Simulation summary

* Br3KSn(100) surface [Cmcm, orthorhombic], 8.6 Å thick layer: HSE06 valence band maximum below the vacuum level 5.38 eV
* Sc4Zn(101) surface [I4/mmm, tetragonal], 6.4 Å thick layer: r2SCAN computed energy gap 0.00 eV
* Ag5Au(10-10) surface [P-62m, hexagonal], 8.6 Å thick layer: r2SCAN average nearest-neighbour interatomic distance 2.807 Å, vertical distance between the film's topmost and bottommost nuclei 7.055 Å, shortest interatomic distance 2.791 Å
* Mo5Ta2Ti2 [Fmm2, orthorhombic]: WC D(E) averaged from about 0.4 eV below to about 0.4 eV above EF 0.969 states/eV per atom
* Y3PtAuAgIn3 [P3], neutral H interstitial, 27-atom cell: r2SCAN+SOC D(E) averaged from about 0.4 eV below to about 0.4 eV above EF 0.346 states/eV per atom
* MgCu2SnSe4 [Pmn21], Zn substituting for Cu, 1 in 8: PBEsol+D3(BJ) (remark: doubtful: it includes the strain energy of another functional's geometry) substitution energy -0.38 eV
* Ga3PdRh2Sc3 [P-62m, hexagonal]: HSE06 (remark: doubtful: it includes the strain energy of another functional's geometry) formation enthalpy -1.01 eV/atom
* Ga6AlN7 [Cm], neutral N vacancy (site 2 of 7), 28-atom cell, from the pure elements: PBEsol ΔEf 3.71 eV
* AgNa2P [Cmcm, orthorhombic], neutral H interstitial, 32-atom supercell, referenced to the pure elements: r2SCAN ΔEf 0.94 eV
* Ag2In2STe3 [C2]: PBEsol formation enthalpy -0.26 eV/atom
* Co3Mn(100) surface [I4/mmm, tetragonal], 5.2 Å thick layer: HSEsol D(E) averaged from about 0.2 eV below to about 0.2 eV above EF 0.197 states/eV per atom, degree of spin polarisation around EF 10.35 %, largest atomic spin magnetic moment 4.111 μB
* Co4FeNi4(001) surface [I4/mmm, tetragonal], 5.2 Å thick layer: r2SCAN workfunction 4.65 eV
* CrHfPt6 [P4/mmm, tetragonal], Zr-on-Hf substitution, on 1 of 4 sublattice sites: PBEsol+DMFT largest screened d-shell local moment in the paramagnetic phase 3.784 μB, largest unscreened (instantaneous) d-shell local moment 3.967 μB
* Ba3Br5PSr [Imm2, orthorhombic]: r2SCAN mean atomic volume 38.1 Å³ per atom
* BiIn [P4/nmm, tetragonal], P-on-In substitution, on 1 of 16 sublattice sites: PBEsol lattice parameter a 4.927 Å, lattice constant c 4.791 Å, avg. dopant–NN distance (12 neighbors) 3.399 Å, relative variation of the volume per atom -0.718 %
* BiGdO3 [Cm, monoclinic], N-on-O substitution (site 4 of 4), 16.7% N doping: r2SCAN computed HOMO-LUMO energy gap ΔEHL 1.227 eV